BiCuS$_{2}$SrTe (#63) | r²SCAN | volume: 26.7 Å3/atom
PtPu(001) surface (#63), film thickness 8.5 Å | GGA-PBEsol | surface energy per unit area: 1.42 J/m2